formula & space group & case & lab value & functional & result \\
\hline
Mn2Sr3As2Te2 & R-3m & - & - & DFT (r2SCAN) & density 4.89 g/cm³; cohesive energy 3.84 eV/atom \\
PdNa2GeO4 & P4/nmm & spin polarization neglected & - & DFT (r2SCAN) & density 4.05 g/cm³; cohesive energy 4.18 eV/atom \\
VMnNi2Sb2 & R3m & - & - & DFT (r2SCAN) & density 7.63 g/cm³; energy above competing phases 0 meV/atom; cohesive energy 4.04 eV/atom; states at Fermi level 0.63 per eV per atom \\
ordered IrSBr0.5Cl0.5 & Pmm2 & - & - & r2SCAN+rVV10 & density 7.48 g/cm³; energy above competing phases 22 meV/atom; cohesive energy 4.55 eV/atom \\
ordered Ta0.5Nb0.5Re & Fm-3m & spin polarization neglected & - & DFT (r2SCAN) & density 16.55 g/cm³; cohesive energy 7.80 eV/atom; states at Fermi level 0.23 per eV per atom \\
Mn2CrRb3As3 & Cmme & - & - & r2SCAN+rVV10 & density 4.54 g/cm³; cohesive energy 3.04 eV/atom; states at Fermi level 0.143 per eV per atom \\
VTaH2Se4 & P-6m2 & - & - & r2SCAN+rVV10 & density 7.01 g/cm³; energy above competing phases 36 meV/atom; cohesive energy 4.31 eV/atom \\
CrFeO4 & P2/c & - & - & r2SCAN+U & density 4.63 g/cm³; energy above competing phases 206 meV/atom \\
Rh2O3(II)-type Fe2O3 & - & - & Fe2O3 (R-3c): density = 5.25 g/cm³ (288 to 293 K) & r2SCAN+U & density 5.38 g/cm³; energy above competing phases 58 meV/atom \\
FeAg3O4 & C2/m & - & - & r2SCAN+U & density 7.17 g/cm³ \\
Ir4Ta3Ti & P4/mmm & - & - & DFT (PBE) & density 17.77 g/cm³; energy above competing phases 11 meV/atom; cohesive energy 8.02 eV/atom; states at Fermi level 0.86 per eV per atom \\
PdFe2K2O5 & Imma & - & - & DFT (r2SCAN) & density 3.61 g/cm³; energy above competing phases 56 meV/atom; cohesive energy 4.44 eV/atom \\